First-principles data

formula  space group  theory  result
YNiO(PO4)  P-1  r2SCAN+U+rVV10  max. atomic moment 1.66 μ_B; magnetization 0.00 T; energy by which FM order is favored over the best competing order -1 meV per magnetic atom
YFe2OsB2  R-3m  r2SCAN meta-GGA  max. atomic moment 2.20 μ_B; magnetization 0.00 T; modulus of the electron spin polarization P(EF) 0.00 %; energy by which FM order is favored over the best competing order -34 meV per magnetic atom